First-principles data

L21-Ni2TiAl was studied in PET-OMat-S (machine-learned potential), where its lowest optical phonon frequency at Γ (imaginary shown as negative) equals 107.4 1/cm.
orthorhombic Ba-Cd-Au-Zn compound BaCdAu2Zn [F222, no. 22] was studied in DFT (PBEsol) (remark: doubtful: it relaxed to a cell whose proportions differ from the given one's by over 8%), where its B0 equals 64 GPa.